{"compound": "TiSnSe4", "space_group": "#156", "system": "Ga incorporated on the Ti sublattice, 1/4 substitution", "method": "r²SCAN", "calculated HOMO-LUMO gap [eV]": 0.000}
{"compound": "CdHgTe2", "space_group": "P-4m2", "method": "GGA-PBEsol", "calculated HOMO-LUMO gap [eV]": 0.000}
{"compound": "AgO", "space_group": "#88", "system": "neutral O-site vacancy, calculated in a cell of 32 atoms", "method": "GGA-PBE", "calculated HOMO-LUMO gap [eV]": 0.000}
{"compound": "molybdenite (MoS2)", "space_group": "#194", "system": "I incorporated on the S sublattice, with 25% iodine", "method": "DFT-LDA", "calculated HOMO-LUMO gap [eV]": 0.000}